At the HSE06 level, the (010) monoclinic Ga₂S₂Te surface (Cc) (slab thickness = 13.9 Å) shows a CBM depth below vacuum of 4.27 eV.